Formula  Symmetry  Method  net spin moment [μ_B/atom]
Sr3Se2Br2  R-3m  r²SCAN+rVV10  0.00